orthorhombic AgSbS2 (Pnma, No. 62), (010) in-plane biaxial strain of -0.5%; DFT (r2SCAN); hole effective mass mh* harmonically averaged over directions 1.446 m_0; energy relative to the unstrained structure 0.276 meV atom⁻¹; mean in-plane normal stress in the tension-positive convention -0.350 GPa